Calculated properties

FeB-type HfSi (Pnma), at 7.5 GPa by hybrid DFT (HSE06) -> mean density of states in a window of roughly ±0.2 eV centred on EF 0.164 states/eV per atom